Simulation summary

Calculations on F-doped Σ3 (112)[1-10] symmetric tilt grain boundary of fcc Ir (substituting on the most open Ir site, one solute atom per 0.72 nm²) with DFT-r2SCAN (remark: this method missed its lab check) yield a segregation energy ΔE_seg from a bulk Ir substitutional site (negative if bound) of -1.45 eV.